Computed values

| crystal | space group | case | method | volume [Å³/atom] |
|---|---|---|---|---|
| NaLiMg2F6 | Amm2, #38 | biaxial ε_∥ = +2%, (100) plane | PET-OMat-S (machine-learned potential) | 11.4 |